## GaN, P substitutional on N, charge +1, spin 1/2, about C1 symmetry, nucleus: Ga with 4 N at 1.92 to 1.97 Å, 4.98 Å from the atom with the most spin
PBEsol on HSE06 geometries results
remark: the isotropic part lacks core polarization
gallium-69 contact hyperfine constant: -11.2 MHz
dipolar hyperfine coupling T(⁶⁹Ga) (A∥ = A_iso + 2T): 3.51 MHz